{"formula": "CaH2F4 (010) surface", "sg": "Fddd, orthorhombic", "case": "12.6 Å film", "xc": "GGA-PBEsol", "E_vac − E_VBM [eV]": 8.7}
{"formula": "Cu2SiSe3", "sg": "Cmc21", "case": "(100) surface, 17.2 Å film", "xc": "r²SCAN", "E_vac − E_VBM [eV]": 4.9}